Simulation summary

At the r2SCAN+rVV10 level, Ba3ZnIn in Cmcm shows a nearest neighbours (Ba–Zn) of 3.50 Å and a nearest neighbours (Ba–In) of 3.51 Å.